r²SCAN with HSE06 band edges gives a Ga monovacancy in monoclinic Ca3Ga2N4 (C2/c) (growth conditions giving the lowest defect formation energy) (remark: further charges may be stable) a formation energy ΔE_f with the Fermi level at the center of the bandgap of 2.47 eV.

r²SCAN with HSE06 band edges predicts that Li at the Zn position in rhombohedral ZnInPS (R3m) (growth conditions giving the lowest defect formation energy) has a formation energy ΔE_f with the Fermi level at the center of the bandgap of 0.11 eV.

r²SCAN with HSE06 band edges predicts that a Si monovacancy in tetragonal Be2GeSiP4 (I-4) (growth conditions giving the lowest defect formation energy) has a formation energy ΔE_f with the Fermi level at the center of the bandgap of 2.23 eV.

r²SCAN with HSE06 band edges predicts that C on As's site in Ca4AsPO (I4mm) (in the growth that favours it most) has a formation energy ΔE_f with the Fermi level at the center of the bandgap of 2.43 eV.